Computed values

[GGA-PBE] CdZn4Se5 (I-4m2), +1.6% uniaxial strain along [110]: length of lattice vector a = 4.133 Å, c-axis length = 29.12 Å, crystallographic density Dx = 5.136 g/cm3, average nearest-neighbor distance = 2.512 Å, distance from cadmium to the closest atom in its first coordination shell = 2.661 Å, longest Cd–neighbour distance in the first coordination sphere = 2.661 Å
[LDA] ReRu9 (P-6m2): length of lattice vector a = 2.679 Å, c-axis length = 21.12 Å, crystallographic density Dx = 13.86 g/cm3, average nearest-neighbor distance = 2.614 Å, distance from rhenium to the closest atom in its first coordination shell = 2.639 Å, longest Re–neighbour distance in the first coordination sphere = 2.679 Å